HISS run on Ag₂SrTe₂ (10-11) (P-3m1), 10.6 Å thick film finished: theoretical minimum vertical band gap = 2.310 eV
PBEsol run on MnRuCoSn (F-43m), neutral Co-on-Ru antisite, 32-atom cell, from the pure elements finished: ΔEf = -0.3 eV
r²SCAN+rVV10 run on Al₂YLa (Fm-3m), zinc at the aluminum position (Zn(Al)), site fraction 1/16 finished: electronic DOS in a window of about ±0.4 eV centered on the Fermi energy = 0.415 states/eV per atom
HSE06 run on Cu₂Ag₂Co₃ (100) (I4mm), 4.0 Å thick film finished: electronic DOS in a window of about ±0.2 eV centered on the Fermi energy = 0.328 states/eV per atom, spin polarization near the Fermi level = -9.98 %, highest spin magnetic moment among all atomic sites = 2.165 μB